At the r²SCAN level, the (001) surface of Sc3Zn4Al2 in C2/m (21.8 Å film) shows a work function of 3.82 eV.
According to HSE, a Cr-on-Si substitution (site 2 of 3) in HP2-SiS$_{2}$ in P2$_{1}$/c (1 out of 12) has a calculated widest gap near the Fermi level of 1.923 eV, a calculated gap between filled and empty levels of 1.923 eV, a net spin moment of the cell of 2 μB and a largest spin moment on one atom of 2.184 μB.
According to GFN1-xTB (tight binding), a Zn-on-Nb substitution in 2H-NbS$_{2}$ (1 out of 8) (remark: doubtful: it relaxed to a cell whose proportions differ from the given one's by over 8%) has a density of states within about 0.4 eV of the Fermi level of 0.927 states/eV per atom.
At the SG4 level, the ordered RbAuSe$_{0.5}$Te$_{0.5}$(0 1 0) surface in Amm2 (14.0 Å thick) (remark: doubtful: the cells may differ in a second way, such as a distortion that only some of them made, so their differences needn't come from the stated change) shows an electron affinity of 2.53 eV.
According to r²SCAN, Zn$_{3}$HgCd$_{3}$Te$_{7}$ in Cm has a lattice constant a of 14.95 Å, a lattice constant b of 4.491 Å and a lattice constant c of 13.51 Å.
At the r2SCAN+SOC level, the PtGe$_{2}$(1 1 0) surface in Pnnm (8.5 Å thick) shows a density of states within about 0.4 eV of the Fermi level of 0.336 states/eV per atom.
At the r²SCAN level, the ZnBeTe$_{2}$(0 1 0) surface in Pmc2$_{1}$ (7.1 Å thick) shows a calculated smallest direct gap of 2.527 eV.
According to LDA, Pt$_{2}$ScY in P2$_{1}$/m has a density of states within about 0.4 eV of the Fermi level of 0.551 states/eV per atom.